With r2SCAN+rVV10 with HSE06 band edges, we obtain for a TiAl3(001) contact to ZnGa2Se4(100) (remark: this method failed a lab check: a barrier's change between two metals on one substrate) an Ec − EF at the interface of 1.18 eV and an EF − Ev at the interface of 1.25 eV.
With r2SCAN+rVV10 with HSE06 band edges, we obtain for a ScAl3(100) contact to V2Se9(110) (remark: this method failed a lab check: a barrier's change between two metals on one substrate) an Ec − EF at the interface of 0.638 eV and an EF − Ev at the interface of 0.896 eV.